Computed values

Within DFT-PBEsol, Ge5Si [Cm] (under +1% of biaxial strain in the (001) plane) is found to have a computed gap between filled and empty levels of 0.168 eV.